First-principles data

At the r2SCAN ΔSCF on r2SCAN+rVV10 geometries level, a surface Pt atom (bonded to 9 Pt, and to Si of the adsorbate; 0.2 Å above the adsorbate-free surface's top heavy atom) beside the adsorbed product of the step SiH2Cl2 → SiH2Cl* + Cl* on clean Pt(111) surface (0.94 nm⁻² coverage) (remark: its lab check passed, but had no case like this; the program warned about the relaxation's electronic state; the product may have lower forms) shows a core-level Pt 4f7/2 binding energy (from the Fermi level, calibrated to one measured line) of 71.72 eV, a core-level Pt 4f7/2 binding-energy shift (relative to the substrate's own line) of 0.66 eV, an initial-state part of the Pt 4f7/2 shift (relative to the substrate's own line) of 0.14 eV and a final-state (screening) part of the Pt 4f7/2 shift (relative to the substrate's own line) of 0.52 eV.
According to r2SCAN ΔSCF on r2SCAN+rVV10 geometries, a Pt atom (in C3H9Pt; bonded to 3 C, and to 4 Al of the surface) of reacted Pt(MeCp)Me3 (split into C3H9Pt (on Al) and C6H7 (on Al)) on clean Al(111) surface (0.91 nm⁻² coverage) (remark: its lab check passed, but had no case like this; its calibration, in a metal, may not carry over; other products may be lower; less sure for a transition metal in a compound) has a core-level Pt 4f7/2 binding energy (from the Fermi level, calibrated to one measured line) of 72.89 eV.
At the PBEsol ΔSCF on r2SCAN+rVV10 geometries level, a Pt atom (bonded to 5 C, and to N of the surface) of intact adsorbed Pt(MeCp)Me3 on bare (0001) β-Si₃N₄ (0.67 nm⁻² coverage) (remark: its lab check passed, but had no case like this; the surface is metastable, as it has a lower form; partly dissociated, with a bond stretched by over 18%; its calibration, in a metal, may not carry over; at best metastable, as a reacted form is lower; less sure for a transition metal in a compound) shows a core-level Pt 4f7/2 binding energy (from the vacuum level of the adsorbate-free surface, calibrated to one measured line) of 79.25 eV.